NaCoF4 (space group No. 60)
functional: r2SCAN meta-GGA
maximum spin magnetic moment on a single atom: 3.200 μB